{"formula": "tetragonal HfWO4", "sg": "I41/amd, No. 141", "case": "start: r²SCAN", "xc": "spin-polarised G0W0@r2SCAN", "r²SCAN-based G₀W₀ offset of the lowest unoccupied d level above the conduction band edge [eV]": 0.00}
{"formula": "α-VO(SO4)", "sg": "P4/n", "case": "start: r²SCAN", "xc": "spin-polarised G0W0@r2SCAN", "r²SCAN-based G₀W₀ offset of the lowest unoccupied d level above the conduction band edge [eV]": 0.00}
{"formula": "monoclinic NiTeO4", "sg": "P21/c, No. 14", "case": "start: r²SCAN", "xc": "spin-polarised G0W0@r2SCAN", "r²SCAN-based G₀W₀ offset of the lowest unoccupied d level above the conduction band edge [eV]": 1.65}
{"formula": "CrTiTaO6", "sg": "P42nm", "case": "start: r²SCAN", "xc": "spin-polarised G0W0@r2SCAN", "r²SCAN-based G₀W₀ offset of the lowest unoccupied d level above the conduction band edge [eV]": 0.00}